First-principles data

Task: estimate the HSE06 hybrid DFT result for an N dangling bond (backed by three Ga) near the interface of Si3N4 on the polar faces of Al0.25Ga0.75N (0.9 Å into the Al0.25Ga0.75N from interface 2, the N face, (000-1), of Al0.25Ga0.75N against Si3N4, total charge 0, reaction: N-H + H′2 → N-H′ + HH′) (remark: one path at one site in one model; an end point may not be fully relaxed; the path dips below its end; not checked against measurements).
Answer: ΔE of the final state (reference: passivated site alone at q = 0 and free H2) 0.88 eV